bare Ru(0001), reaction AlHMe2 → AlHMe* + Me* (AlHMe2 = hydridodimethylaluminium), 1.01 nm² cell, gas at 10 Pa by transition-state theory on optB88-vdW//r2SCAN+rVV10 (remark: r2SCAN+rVV10 missed its lab check on sticking probabilities; an upper limit; no saddle was found; other bonds change too) → log10(net TOF / s⁻¹) at 150 °C, without competing reactions 4.5, log10(net TOF / s⁻¹) at 250 °C, without competing reactions 4.5, log10(net TOF / s⁻¹) at 350 °C, without competing reactions 4.4, log10(net TOF / s⁻¹) at 450 °C, without competing reactions 4.4
bare TiN(100), reaction C4H9S* → C4H9* + S* at a full inhibitor layer of butanethiol (bound by BuSH → C4H9S* + ½ H2; 5.6 per nm²), 1.78 nm² cell by transition-state theory on rev-vdW-DF2//r2SCAN+rVV10 (remark: r2SCAN+rVV10 missed its lab check on layers' densities and losses; the loss may only thin the layer; the product can fall back, so it assumes a further step that takes 1 s; the products may lie far above their lowest places; with estimated vibrations) → log10(net TOF / s⁻¹) at 150 °C, without competing reactions -25.9, log10(net TOF / s⁻¹) at 250 °C, without competing reactions -20.9
a-HfO₂ (6.7 OH/nm²), reaction O-H* + Hf(NMe2)4 → O-Hf(NMe2)3* + HNMe2 (Hf(NMe2)4 = tetrakis(dimethylamido)hafnium) at a full inhibitor layer of isopropanol (bound by iPrOH + OH* → C3H7O* + H2O; 5.0 per nm²), A = 1.19 nm², P = 10 Pa by transition-state theory on ωB97M-V//r2SCAN+rVV10 (remark: not checked against measurements; from a constrained structure, not a true saddle; one patch of a glass that a learned potential made; the final products' energy is unknown; with estimated vibrations) → log10(net TOF / s⁻¹) at 150 °C, without competing reactions -49.2, log10(net TOF / s⁻¹) at 250 °C, without competing reactions -40.9, log10(net TOF / s⁻¹) at 350 °C, without competing reactions -35.2
OCH₃-functionalized α-cristobalite SiO₂(101) (4.9 groups nm⁻²), reaction HfCl4 → HfCl3* + Cl* (opening one of the surface's Si-O bonds), A = 1.63 nm², P = 10 Pa by transition-state theory on r2SCAN+rVV10 (remark: this method missed its lab check on sticking probabilities; a higher saddle may lie on the way; the product can fall back, so it assumes a further step that takes 1 s; with estimated vibrations) → log10(net TOF / s⁻¹) at 150 °C, without competing reactions -20.3, log10(net TOF / s⁻¹) at 250 °C, without competing reactions -19.3, log10(net TOF / s⁻¹) at 350 °C, without competing reactions -18.6, log10(net TOF / s⁻¹) at 450 °C, without competing reactions -18.1
clean (110) surface of tungsten, reaction SiH2(NEt2)2 → SiH2(NEt2)* + NEt2* (SiH2(NEt2)2 = bis(diethylamino)silane) at a full inhibitor layer of butanethiol (bound by BuSH → C4H9S* + ½ H2; 6.1 per nm²), less one molecule per cell,, A = 1.48 nm², P = 10 Pa by transition-state theory on r2SCAN+rVV10 (remark: not checked against measurements; from a constrained structure, not a true saddle; the final products' energy is unknown; the inhibitors move aside, over an unknown barrier; the reference layer relaxed to a lower form; the top may be a constrained point on the way into the layer; with estimated vibrations) → log10(net TOF / s⁻¹) at 150 °C, without competing reactions -36.6, log10(net TOF / s⁻¹) at 250 °C, without competing reactions -30.3, log10(net TOF / s⁻¹) at 350 °C, without competing reactions -25.9
hydroxylated monoclinic ZrO2(-111), with 4.5 bridging OH per nm², carrying the product of O-H* + MoO2(acac)2 → O-MoO2(acac)* + Hacac, reaction MoO2(acac)* + H2 → MoHO(OH)(acac)*, A = 1.33 nm², P = 10 Pa by transition-state theory on ωB97M-V//r2SCAN+rVV10 (remark: not checked against measurements; the product can fall back, so it assumes a further step that takes 1 s; with estimated vibrations) → log10(net TOF / s⁻¹) at 150 °C, without competing reactions -15.5, log10(net TOF / s⁻¹) at 250 °C, without competing reactions -14.6, log10(net TOF / s⁻¹) at 350 °C, without competing reactions -14.1, log10(net TOF / s⁻¹) at 450 °C, without competing reactions -13.7
clean (100) surface of copper, reaction Ru(EtCp)2 → C14H17Ru* + H* (by C-H scission; Ru(EtCp)2 = bis(ethylcyclopentadienyl)ruthenium) at a full inhibitor layer of aniline (bound by aniline → C6H6N* + ½ H2; 3.9 per nm²), less one molecule per cell,, A = 1.01 nm², P = 10 Pa by transition-state theory on rev-vdW-DF2//r2SCAN+rVV10 (remark: not checked against measurements; assumes that the H is carried off; crowded by its periodic images; the inhibitors move aside, over an unknown barrier; with estimated vibrations) → log10(net TOF / s⁻¹) at 150 °C, without competing reactions -8.1, log10(net TOF / s⁻¹) at 250 °C, without competing reactions -6.7, log10(net TOF / s⁻¹) at 350 °C, without competing reactions -5.7
a-Al₂O₃ (7.2 OH/nm²), reaction O-H* + Si3H8 → O-SiH(SiH3)2* + H2, A = 1.11 nm², P = 10 Pa by transition-state theory on ωB97M-V//r2SCAN+rVV10 (remark: r2SCAN+rVV10 missed its lab check on sticking probabilities; a higher saddle may lie on the way; an unconfirmed saddle; an upper limit; from a constrained structure, not a true saddle; includes a surface proton's move; one patch of a glass that a learned potential made; other bonds change too; the slab has a lower form) → log10(net TOF / s⁻¹) at 150 °C, without competing reactions -6.5, log10(net TOF / s⁻¹) at 250 °C, without competing reactions -5.6, log10(net TOF / s⁻¹) at 350 °C, without competing reactions -5.0, log10(net TOF / s⁻¹) at 450 °C, without competing reactions -4.5
amorphous MoO3 with 4.1 OH per nm² (a model of molybdenum's native oxide), reaction O-H* + MoCl5 → O-MoCl4* + HCl at a full inhibitor layer of acetic acid (bound by AcOH + OH* → C2H3O2* + H2O; 4.1 per nm²), less one molecule per cell,, 1.46 nm² cell, gas at 10 Pa by transition-state theory on HSE06-D3(BJ)//r2SCAN+rVV10 (remark: not checked against measurements; a structure isn't fully relaxed; from a constrained structure, not a true saddle; one patch of a glass that a learned potential made; the products lie above the transition state; the reference layer relaxed to a lower form; with estimated vibrations) → log10(net TOF / s⁻¹) at 250 °C, without competing reactions 3.6, log10(net TOF / s⁻¹) at 400 °C, without competing reactions 2.9, log10(net TOF / s⁻¹) at 550 °C, without competing reactions 2.3
disordered RuO₂/Ru(0001) with 3.8 OH nm⁻², a stand-in for ruthenium's native oxide, reaction O-H* + Ru(EtCp)2 → O-Ru(EtCp)* + EtCpH (Ru(EtCp)2 = bis(ethylcyclopentadienyl)ruthenium) at a full inhibitor layer of acetylacetone (enol) (bound by Hacac + OH* → C5H7O2* + H2O; 2.5 per nm²), A = 1.57 nm², P = 10 Pa by transition-state theory on rev-vdW-DF2//r2SCAN+rVV10 (remark: not checked against measurements; its electronic state is in doubt; one patch of a glass that a learned potential made; with estimated vibrations) → log10(net TOF / s⁻¹) at 150 °C, without competing reactions -30.9, log10(net TOF / s⁻¹) at 250 °C, without competing reactions -25.3, log10(net TOF / s⁻¹) at 350 °C, without competing reactions -21.5
H-terminated Si₀.₅Ge₀.₅(100)-(2×1) (one H per dimer atom), reaction Ge-H* + Si3H8 → Ge-SiH3* + SiH3(SiH3), A = 1.22 nm², P = 10 Pa by transition-state theory on ωB97M-V//r2SCAN+rVV10 (remark: r2SCAN+rVV10 missed its lab check on sticking probabilities; one random arrangement of the alloy; with estimated vibrations) → log10(net TOF / s⁻¹) at 150 °C, without competing reactions -23.9, log10(net TOF / s⁻¹) at 250 °C, without competing reactions -19.5, log10(net TOF / s⁻¹) at 350 °C, without competing reactions -16.4, log10(net TOF / s⁻¹) at 450 °C, without competing reactions -14.2